DFT results

Q: What does rev-vdW-DF2 give for the band of the skeletal bend at C bonded to O and Ru (mixed with the skeletal bend at Ru bonded to six C and N; the higher in wavenumber of 2 such; one mode per cell) at the reacting site after the step Ru(chd)(CO)3 → Ru(chd)(CO)2* + CO (chd = 1,3-cyclohexadiene) on β-Si3N4(0001) with 6.0 NH2 and 6.0 NH per nm² (1.5 nm² cell) (remark: not checked against measurements; the product may have lower forms; less sure, as it couples to atoms that were held)?
A: The infrared intensity (per cell, field normal to the surface) is 0.2 km/mol.

Task: estimate the DFT-PBEsol result for the band of the rock of CH3 bonded to N (mixed with the antisymmetric N-C stretch of CH3 bonded to N; the 3rd highest in wavenumber of 3 such; 5 modes per cell) at the reacting site after the step SiMe2(NMe2)2 → SiMe2(NMe2)* + NMe2* on pristine m-HfO2(-111) surface (computational cell 1.3 nm² in area) (remark: not checked against measurements; the product may have lower forms; rough, from few k-points).
Answer: infrared intensity (per cell, summed over both in-plane directions) 56 km/mol

Q: What does r2SCAN+rVV10 give for the band of the antisymmetric Hf-O stretch of O bonded to two Al and Hf (mixed with the skeletal bend at Al bonded to six O; one mode per cell) at the reacting site before the step O-H* + (O)2HfCl2* → (O)3HfCl* + HCl (earlier: HfCl4 binds at O-H and loses Cl as HCl, then the grafted group loses Cl as HCl to another O-H) on hydroxylated α-Al2O3(0001), with 15.3 bridging OH per nm² (1.4 nm² cell) (remark: not checked against measurements; less sure, as it couples to atoms that were held)?
A: The infrared intensity (per cell, field normal to the surface) is 46 km/mol.

Task: estimate the DFT-PBEsol result for the band of the Hf-Si stretch of Si bonded to three Ge and Hf (mixed with the motion of the slab's own bonds; one mode per cell) at the reacting site after the step Si-H* + HfCl4 → Si-HfCl3* + HCl on H:Si0.5Ge0.5(100)-2×1 with both atoms of every dimer singly H-terminated (computational cell 1.2 nm² in area) (remark: not checked against measurements; one random arrangement of the alloy; the product may have lower forms; less sure, as it couples to atoms that were held).
Answer: infrared intensity (per cell, field normal to the surface) 14 km/mol

Q: What does DFT-PBEsol give for the band of the antisymmetric Mo-O stretch of O bonded to Mo and Ru (one mode per cell) at the reacting site before the step MoO2Cl* → MoO2* + Cl* (earlier: MoO2Cl2 dissociates at its bond to Cl) on pristine Ru(0001) slab (computational cell 1.0 nm² in area) (remark: not checked against measurements)?
A: The infrared intensity (per cell, field normal to the surface) is 0.0 km/mol.

Q: What does rev-vdW-DF2 give for the band of the up-and-down vibration of H bonded to three Mo (mixed with the in-plane vibration of H bonded to three Mo; one mode per cell) at the reacting site after the step C5H5* → C5H4* + H* (earlier: Cp is adsorbed alone) on pristine Mo(110) slab (computational cell 1.1 nm² in area) (remark: not checked against measurements; the product may have lower forms)?
A: The infrared intensity (per cell, field normal to the surface) is 0.0 km/mol.

Task: estimate the rev-vdW-DF2 result for the band of the antisymmetric Si-Cl stretch of Cl bonded to Si (one mode per cell) at the reacting site after the step SiHCl3(g) → SiHCl2* + Cl* (at two bonded surface atoms (bare Ge and bare Ge)) on otherwise H-passivated (110) surface of Si (computational cell 1.3 nm² in area) (remark: not checked against measurements; the product may have lower forms).
Answer: infrared intensity (per cell, field normal to the surface) 0.2 km/mol

Q: What does r2SCAN+rVV10 give for the band of the symmetric Hf-N stretch of NH2 bonded to Hf (one mode per cell) at the reacting site after the step N-H* + N-Hf(NH2)3* → (N)2Hf(NH2)2* + NH3 (earlier: HfCl4 binds at N-H and loses Cl as HCl, then NH3 replaces the grafted group's Cl with NH2, releasing HCl (three times)) on AlN(10-10) surface with each top-layer Al capped by one NH2 and each top-layer N by one H (computational cell 0.9 nm² in area) (remark: not checked against measurements; the product may have lower forms; less sure, as it couples to atoms that were held)?
A: The infrared intensity (per cell, field normal to the surface) is 47 km/mol.

Q: What does rev-vdW-DF2 give for the band of the antisymmetric C-H stretch of CH2 bonded to two C (mixed with the C-H stretch of CH bonded to two C and Ir; 3 modes per cell) at the reacting site after the step O-H* + Ir(EtCp)(cod) → O-Ir(cod)* + EtCpH (cod = 1,5-cyclooctadiene) on OH-terminated α-cristobalite SiO2(101) with 4.9 single Si-OH groups per nm² (computational cell 1.6 nm² in area) (remark: not checked against measurements; the product may have lower forms)?
A: The infrared intensity (per cell, field normal to the surface) is 16 km/mol.

Task: estimate the rev-vdW-DF2 result for the band of the antisymmetric Mo-C stretch of C bonded to Mo and O (mixed with the skeletal bend at C bonded to Mo and O; 2 modes per cell) at the reacting site after the step Mo(CO)6 → Mo(CO)5* + CO* on pristine W(110) slab (computational cell 1.1 nm² in area) (remark: not checked against measurements; the product may have lower forms).
Answer: infrared intensity (per cell, field normal to the surface) 0.7 km/mol

Task: estimate the rev-vdW-DF2 result for the band of the symmetric C-H stretch of CH3 bonded to C (3 modes per cell) at the reacting site before the step O-H* + O-SiH2(NHtBu)* → (O)2SiH2* + tBuNH2 (earlier: SiH2(NHtBu)2 binds at O-H and loses NHtBu as tBuNH2) on amorphous InGaZnO4 surface carrying 6.9 × 10¹⁴ OH/cm² (computational cell 1.2 nm² in area) (remark: not checked against measurements; one small patch, and a learned potential made the glass).
Answer: infrared intensity (per cell, field normal to the surface) 9.2 km/mol

Task: estimate the DFT-PBEsol result for the band of the Si-H stretch of SiH bonded to three C (the lower in wavenumber of 2 such; one mode per cell) beside the reacting site before the step SiH4(g) → SiH3* + H* (at two bonded surface atoms (bare Si and bare C)) on 4H-SiC(11-20) with adsorbed H covering the rest of the surface (computational cell 1.1 nm² in area) (remark: not checked against measurements; rough, from few k-points).
Answer: infrared intensity (per cell, summed over both in-plane directions) 130 km/mol

Task: estimate the rev-vdW-DF2 result for the band of the symmetric C-H stretch of CH3 bonded to Al and Rh (one mode per cell) at the reacting site after the step AlMe3 → AlMe2* + Me* on pristine Rh(111) slab (computational cell 1.0 nm² in area) (remark: not checked against measurements; the product may have lower forms).
Answer: infrared intensity (per cell, field normal to the surface) 3.4 km/mol

Task: estimate the DFT-PBEsol result for the band of the antisymmetric C-H stretch of CH3 bonded to Si (the lower in wavenumber of 2 such; 5 modes per cell) at the reacting site after the step SiMe3(NMe2) → SiMe3* + NMe2* on bare hexagonal La2O3(0001) (1.2 nm² cell) (remark: not checked against measurements; the product may have lower forms).
Answer: infrared intensity (per cell, field normal to the surface) 5.9 km/mol

Q: What does DFT-PBEsol give for the band of the Ga-O stretch of OH2 bonded to Ga (mixed with the torsion of OH bonded to Ga; 4 modes per cell) on GaN(0001) covered by 3/4 ML OH + 1/4 ML H2O at Ga atop sites (computational cell 1.0 nm² in area) (remark: not checked against measurements; the slab has an unscreened polarization field; another conformer than in r2SCAN+rVV10)?
A: The infrared intensity (per cell, field normal to the surface) is 7.2 km/mol.